DFT results

compound & symmetry & case & method & isotropic hyperfine interaction with the oxygen-17 nucleus [MHz] & anisotropic ¹⁷O hyperfine coupling constant b (A∥ = a + 2b) [MHz] & ¹⁷O quadrupolar coupling constant CQ [MHz] & net unpaired spin inside the atomic Voronoi polyhedron [electrons] \\
\hline
alpha-quartz SiO2 & P3221 & N on O's site next to interstitial F, charge -1, spin 1/2, about C1 symmetry, nucleus: O with 2 Si at 1.60 to 1.63 Å, 2.74 Å from the atom with the most spin & PBEsol on HSE06 geometries & 0.57 & -1.81 & -4.97 & 0.010 \\